- (110)-oriented ZrPdAg surface in I4mm, tetragonal, 12.3-Å-thick slab: r²SCAN surface formation energy 1.49 J/m^2
- (100)-oriented Pt$_{4}$Zn$_{3}$Ga surface in I4/mmm, tetragonal, 4.0-Å-thick slab: HSE (remark: doubtful: it includes the strain energy of another functional's geometry) surface formation energy 1.62 J/m^2
- (100)-oriented GdPdSb$_{2}$ surface in P4/nmm, tetragonal, 8.8-Å-thick slab: r²SCAN (remark: doubtful: it includes the strain energy of another functional's geometry) surface formation energy 0.91 J/m^2
- (100)-oriented ordered InCl$_{0.6}$I$_{0.4}$ surface in C2/m, monoclinic, 6.3-Å-thick slab: r²SCAN surface formation energy 0.06 J/m^2
- MnSc2C2 in C2/m, (001) facet, slab thickness = 10.8 Å: SOGGA (remark: doubtful: it includes the strain energy of another functional's geometry) surface formation energy 2.28 J/m^2
- (010)-oriented Ti$_{5}$TaN$_{6}$ surface in C2/m, monoclinic, 13.5-Å-thick slab: SOGGA (remark: doubtful: it includes the strain energy of another functional's geometry) surface formation energy 2.85 J/m^2
- (110)-oriented VRuGa surface in I4mm, tetragonal, 10.6-Å-thick slab: r²SCAN surface formation energy 1.80 J/m^2
- (001)-oriented HfPdAu$_{2}$ surface in Pmmn, orthorhombic, 10.0-Å-thick slab: GGA-PBEsol surface formation energy 1.54 J/m^2
- (110)-oriented rocksalt SnAs surface, 12.1-Å-thick slab: r2SCAN+rVV10 (remark: doubtful: it includes the strain energy of another functional's geometry) surface formation energy 0.70 J/m^2
- (100)-oriented UCu$_{2}$Si$_{2}$ surface in I4/mmm, tetragonal, 3.9-Å-thick slab: r²SCAN (remark: doubtful: the cell isn't fully relaxed) surface formation energy 1.75 J/m^2
- (010)-oriented Ti$_{3}$Ir$_{2}$NiIn$_{2}$Al surface in Amm2, orthorhombic, 6.3-Å-thick slab: r2SCAN-L (remark: doubtful: it includes the strain energy of another functional's geometry) surface formation energy 1.74 J/m^2
- (11-20)-oriented AgAuPdSn surface in P3m1, trigonal, 7.7-Å-thick slab: TM (remark: doubtful: it includes the strain energy of another functional's geometry) surface formation energy 1.02 J/m^2
- (11-20)-oriented KNaGe$_{2}$As$_{2}$ surface in P3m1, trigonal, 3.8-Å-thick slab: PBEsol+D3(BJ) (remark: doubtful: it includes the strain energy of another functional's geometry) surface formation energy 0.62 J/m^2
- (11-20)-oriented MnRhAs surface in P6$_{3}$mc, hexagonal, 6.0-Å-thick slab: PET-OMat-S (machine-learned potential) surface formation energy 1.11 J/m^2
- (11-20)-oriented PtNi$_{2}$Si$_{3}$ surface in R3m, rhombohedral, 7.4-Å-thick slab: r²SCAN (remark: doubtful: the cells may differ in a second way, such as a distortion that only some of them made, so their differences needn't come from the stated change) surface formation energy 1.55 J/m^2
- Mn5FeCo6 in Cmmm, (010) surface, 17.9 Å film: PET-OMat-S (machine-learned potential) surface formation energy 2.40 J/m^2
- (001)-oriented LaPd$_{4}$Sn$_{6}$ surface in I-42m, tetragonal, 5.0-Å-thick slab: r2SCAN+D3(BJ) surface formation energy 0.97 J/m^2
- In3Al2P3Sb2 in R3m, (11-20) surface, 6.3 Å film: AM05 (remark: doubtful: it includes the strain energy of another functional's geometry) surface formation energy 0.56 J/m^2
- Fe2Co4CGe2 in I4/mmm, (101) surface, 12.4 Å film: r²SCAN (remark: doubtful: it includes the strain energy of another functional's geometry) surface formation energy 1.04 J/m^2
- RuPdAs in F-43m, (110) surface, 10.1 Å film: DFT-LDA (remark: doubtful: it includes the strain energy of another functional's geometry) surface formation energy 1.77 J/m^2
- (111)-oriented CuSn$_{2}$ surface in Fm-3m, cubic, 18.5-Å-thick slab: r2SCAN+SOC surface formation energy 0.49 J/m^2
- (110)-oriented MoCu surface in P4/mmm, tetragonal, 7.2-Å-thick slab: GGA-PBEsol surface formation energy 2.44 J/m^2
- (10-11)-oriented Ti$_{2}$Pt$_{3}$Zn$_{2}$ surface in R-3m, rhombohedral, 11.2-Å-thick slab: optB88-vdW (remark: doubtful: it includes the strain energy of another functional's geometry) surface formation energy 1.90 J/m^2
- caesium hexachlororuthenate(IV) in Fm-3m, no. 225, (110) surface, slab thickness = 7.2 Å: GGA-PBEsol surface formation energy 0.11 J/m^2